DFT results

r2SCAN+rVV10 run on Mg,W-codoped polar orthorhombic Hf₀.₅Zr₀.₅O₂ (Pca2₁) with 6.25% Mg and 6.25% W on the cation sites, zero stress, single Hf₁₄Zr₁₄Mg₂W₂O₆₄ SQS cell, homogeneous polarization switching with polar and spacer layers interchanged (remark: not checked against measurements; another path to the same state is lower) finished: activation barrier for ferroelectric switching = 69.8 meV per formula unit
DFT (PBEsol) run on Sn-doped polar orthorhombic ZrO₂ (Pca2₁) with Sn on 6.25% of cation sites, (111) film, -2% biaxial strain, one Zr₃₀Sn₂O₆₄ SQS, lowest-barrier unconstrained switching path found, 32 f.u. (remark: not checked against measurements) finished: activation barrier for ferroelectric switching = 21.9 meV per formula unit
r2SCAN+rVV10 run on substoichiometric polar Pca2_1 ZrO₂ with uncompensated oxygen vacancies occupying 3.12% of the O sublattice, (111) film at -2% biaxial strain, Zr32O62 cell, lowest unconstrained path found for polarization reversal in 32 formula units (remark: not checked against measurements; the path passes a structure below both polar states; a path that begins at a vacancy wasn't tried) finished: activation barrier for ferroelectric switching = 21.1 meV per formula unit
DFT (PBEsol) run on polar orthorhombic (Pca21) ZrO2, (101) film at -1% biaxial strain, lowest unconstrained path found for polarization reversal in 32 formula units (remark: not checked against measurements; its saddle is one of uniform reversal) finished: activation barrier for ferroelectric switching = 44.7 meV per formula unit
r2SCAN meta-GGA run on Si,Sn-codoped polar orthorhombic HfO₂ (Pca2₁) with 3.12% Si and 3.12% Sn on the cation sites, no applied stress, one quasirandom Hf₃₀SiSnO₆₄ supercell, lowest-energy route found for polarity inversion of 32 f.u., path unconstrained (remark: not checked against measurements) finished: activation barrier for ferroelectric switching = 33.6 meV per formula unit
r2SCAN meta-GGA run on wurtzite-structure AlN containing 16.7 at.% calcium and 16.7 at.% hafnium relative to total cations, (0001) film, -3% biaxial strain, one Al₃₂Ca₈Hf₈N₄₈ SQS, lowest-barrier unconstrained switching path found, 48 f.u. (remark: not checked against measurements) finished: activation barrier for ferroelectric switching = 55.7 meV per formula unit
HSE06 on r2SCAN+rVV10 geometries run on polar orthorhombic (Pca21) HfO₂ with In on 6.25% of the cation sites and compensating vacancies on 1.56% of the O sites, (111) film, 0% biaxial strain, one Hf₃₀In₂O₆₃ SQS, lowest-barrier unconstrained switching path found, 32 f.u. (remark: not checked against measurements) finished: activation barrier for ferroelectric switching = 53.9 meV per formula unit
r2SCAN meta-GGA run on wurtzite AlN with substitutional Hf (2.08% of cations) and substitutional C (2.08% of anions), no applied stress, one quasirandom Al₄₇HfCN₄₇ supercell, lowest-energy route found for polarity inversion of 48 f.u., path unconstrained (remark: not checked against measurements) finished: activation barrier for ferroelectric switching = 82.4 meV per formula unit
HSE06 on r2SCAN+rVV10 geometries run on wurtzite-structure AlN containing 25 at.% beryllium and 25 at.% germanium relative to total cations, no applied stress, one quasirandom Al₂₄Be₁₂Ge₁₂N₄₈ supercell, lowest-energy route found for polarity inversion of 48 f.u., path unconstrained (remark: not checked against measurements) finished: activation barrier for ferroelectric switching = 88.1 meV per formula unit
DFT (PBEsol) run on wurtzite AlN with Si on 6.25% of the cation sites and compensating vacancies on 2.08% of the cation sites, (0001) film at -1% biaxial strain, one quasi-random Al44Si3N48 cell, lowest unconstrained path found for polarization reversal in 48 formula units (remark: not checked against measurements) finished: activation barrier for ferroelectric switching = 71.0 meV per formula unit
r2SCAN+rVV10 run on Ca,W-codoped polar orthorhombic HfO₂ (Pca2₁) with 3.12% Ca and 3.12% W on the cation sites, no applied stress, one quasirandom Hf₃₀CaWO₆₄ supercell, lowest-energy route found for polarity inversion of 32 f.u., path unconstrained (remark: not checked against measurements; its saddle is one of uniform reversal) finished: activation barrier for ferroelectric switching = 55.4 meV per formula unit
HSE06 on r2SCAN+rVV10 geometries run on polar orthorhombic (Pca21) HfO₂ with Lu on 6.25% of the cation sites and compensating vacancies on 1.56% of the O sites, 0% biaxially strained (001) film, disorder represented by a single Hf₃₀Lu₂O₆₃ SQS, concerted polarization flip, polar and spacer layers exchanging roles (remark: not checked against measurements) finished: activation barrier for ferroelectric switching = 61.9 meV per formula unit
DFT (PBEsol) run on polar orthorhombic (Pca21) Hf₀.₅Zr₀.₅O₂ with Al on 6.25% of the cation sites and F on 3.12% of the anion sites, no applied stress, one quasirandom Hf₁₅Zr₁₅Al₂O₆₂F₂ supercell, lowest-energy route found for polarity inversion of 32 f.u., path unconstrained (remark: not checked against measurements) finished: activation barrier for ferroelectric switching = 44.7 meV per formula unit
r2SCAN+rVV10 run on Ce-doped polar orthorhombic Hf₀.₅Zr₀.₅O₂ (Pca2₁) with Ce on 12.5% of cation sites, ε = +2% (biaxial), (111) film, Hf₁₄Zr₁₄Ce₄O₆₄ SQS supercell, uniform P reversal, oxygen moving across the cation planes via a Pbcm structure (remark: not checked against measurements) finished: activation barrier for ferroelectric switching = 157.1 meV per formula unit, energy of the switched state referenced to the as-built state, dopants staying on the same sites = -7.7 meV per formula unit, ½ΔP on switching, c-axis component = 74.6 μC/cm2, Ps (⊥ film plane) = 42.5 μC/cm2
DFT-LDA run on wurtzite-structure Al₀.₆₇Sc₀.₃₃N containing 4.17 at.% magnesium and 4.17 at.% silicon relative to total cations, σ = 0, Al₂₈Sc₁₆Si₂Mg₂N₄₈ SQS (one configuration), homogeneous P reversal, wurtzite → h-BN-like → inverted wurtzite (remark: not checked against measurements) finished: activation barrier for ferroelectric switching = 48.0 meV per formula unit, energy of the switched state referenced to the as-built state, dopants staying on the same sites = 3.9 meV per formula unit, ½ΔP on switching, c-axis component = 110.2 μC/cm2
DFT (PBEsol) run on polar orthorhombic (Pca21) HfO₂ with Gd on 12.5% of the cation sites and compensating vacancies on 3.12% of the O sites, +2% biaxially strained (001) film, disorder represented by a single Hf₂₈Gd₄O₆₂ SQS, concerted polarization flip, polar and spacer layers exchanging roles (remark: not checked against measurements) finished: activation barrier for ferroelectric switching = 39.2 meV per formula unit, energy of the switched state referenced to the as-built state, dopants staying on the same sites = 30.1 meV per formula unit, ½ΔP on switching, c-axis component = 34.1 μC/cm2
r2SCAN meta-GGA run on polar orthorhombic (Pca21) ZrO₂ with Be on 3.12% of the cation sites and compensating vacancies on 1.56% of the O sites, -2% biaxially strained (001) film, disorder represented by a single Zr₃₁BeO₆₃ SQS, concerted polarization flip, polar and spacer layers exchanging roles (remark: not checked against measurements) finished: activation barrier for ferroelectric switching = 24.3 meV per formula unit, energy of the switched state referenced to the as-built state, dopants staying on the same sites = -12.1 meV per formula unit, ½ΔP on switching, c-axis component = 50.4 μC/cm2
DFT (PBEsol) run on N,F-codoped polar orthorhombic Hf₀.₅Zr₀.₅O₂ (Pca2_1) with N on 3.12% and F on 3.12% of the anion sites, cell relaxed to zero stress, single Hf₁₆Zr₁₆O₆₀N₂F₂ SQS, all units switched together via the tetragonal structure (remark: not checked against measurements) finished: activation barrier for ferroelectric switching = 62.2 meV per formula unit, energy of the switched state referenced to the as-built state, dopants staying on the same sites = 1.0 meV per formula unit, ½ΔP on switching, c-axis component = 51.4 μC/cm2
r2SCAN+rVV10 run on polar orthorhombic (Pca21) Hf₀.₅Zr₀.₅O₂ with La on 3.12% of the cation sites and F on 1.56% of the anion sites, fully relaxed, one Zr₁₆Hf₁₅LaO₆₃F SQS, uniform shift-across (SA) switching path through Pbcm, O passing through the cation planes (remark: not checked against measurements) finished: activation barrier for ferroelectric switching = 142.0 meV per formula unit, energy of the switched state referenced to the as-built state, dopants staying on the same sites = 0.5 meV per formula unit, ½ΔP on switching, c-axis component = 66.4 μC/cm2
HSE06 on r2SCAN+rVV10 geometries run on Ti-doped polar orthorhombic Hf₀.₇₅Zr₀.₂₅O₂ (Pca2₁) with Ti on 3.12% of cation sites, cell relaxed to zero stress, single Hf₂₃Zr₈TiO₆₄ SQS, all units switched together via the tetragonal structure (remark: not checked against measurements) finished: activation barrier for ferroelectric switching = 60.4 meV per formula unit
r2SCAN+rVV10 run on wurtzite-structure AlN with 33.3% of its cation sites occupied by Y, (0001) film, +3% biaxial strain, one Al₃₂Y₁₆N₄₈ SQS, lowest-barrier unconstrained switching path found, 48 f.u. (remark: not checked against measurements) finished: activation barrier for ferroelectric switching = 30.5 meV per formula unit
DFT (PBEsol) run on polar orthorhombic (Pca21) ZrO2 with Sr on 6.25% of the cation sites and W on 6.25% of the cation sites, stress-free, one quasi-random Zr28Sr2W2O64 cell, lowest unconstrained path found for polarization reversal in 32 formula units (remark: not checked against measurements; its saddle is one of uniform reversal) finished: activation barrier for ferroelectric switching = 9.1 meV per formula unit
r2SCAN+rVV10 run on polar orthorhombic (Pca21) ZrO₂ with Al on 3.12% of the cation sites and H on 1.56% of the anion sites, zero stress, single Zr₃₁AlO₆₃H SQS cell, homogeneous polarization switching with polar and spacer layers interchanged (remark: not checked against measurements) finished: activation barrier for ferroelectric switching = 40.6 meV per formula unit, energy of the switched state referenced to the as-built state, dopants staying on the same sites = 16.8 meV per formula unit, ½ΔP on switching, c-axis component = 50.3 μC/cm2
HSE06 on r2SCAN+rVV10 geometries run on wurtzite-structure ZnS with 4.17% of its cation sites occupied by Mg, no applied stress, one quasirandom Zn₄₆Mg₂S₄₈ supercell, lowest-energy route found for polarity inversion of 48 f.u., path unconstrained (remark: not checked against measurements) finished: activation barrier for ferroelectric switching = 70.2 meV per formula unit